## NbSn3Te8 in P-6m2
PBE+D3(BJ) results
D(E) averaged from about 0.4 eV below to about 0.4 eV above E_F: 0.632 states/eV per atom

## Tl2ZnI4 in P21
TPSS results
theoretical minimum direct band gap: 3.170 eV

## In2GaAlN4 in P3m1, -0.5% biaxial strain in the (0001) plane
PET-MAD-S 1.6 (machine-learned potential) results
cell volume per atom: 13.1 Å³/atom

## ZrHfS₂Se₂ in No. 164, (0001)-plane biaxial strain: +1%
PBE+D3(BJ) results
lowest ω_opt(Γ) (< 0 if imaginary): 26.35 cm^-1

## 2H-SiC in No. 186, +1.5% [1-100]/[0001] shear strain
GW (G0W0 from PBE) results
theoretical minimum direct band gap: 4.988 eV
observed: unstrained SiC (3C, F-43m): smallest direct gap 6.0 eV (298 K)

## Ga₂PbH₂ in No. 164
DFT (r2SCAN) results
cell volume per atom: 15.7 Å³/atom

## WS₃ in No. 221, (111)-plane biaxial strain: -1.2%
optB88-vdW results
remark: without LO-TO splitting
highest optical phonon frequency at Γ: 375 cm^-1

## Mn2GaAl2Si in P4mm
r²SCAN+rVV10 results
remark: doubtful: it includes the strain energy of another functional's geometry
heat of formation: -0.24 eV atom⁻¹